Calculated properties

Calculations on Mg-Ta co-doped wurtzite AlN with 16.7% Mg and 8.33% Ta on the cation sites ((0001) film at +3% biaxial strain, one quasi-random Al36Mg8Ta4N48 cell) with r2SCAN+rVV10 yield a volume/cation of 22.70 Å³, a ratio of lattice constants c/a of 1.492, a mean wurtzite u value of 0.3968 and a mean biaxial stress (tension positive) of 10.0 GPa. With r2SCAN+rVV10, we obtain for polar orthorhombic (Pca21) ZrO2 with N on 3.12% of the anion sites and compensating vacancies on 1.56% of the O sites ((111) film at +2% biaxial strain, Zr32O61N2 cell) a volume/cation of 34.75 Å³, a mean polar displacement of the anions from their fluorite sites of 0.251 Å and a mean biaxial stress (tension positive) of 6.2 GPa.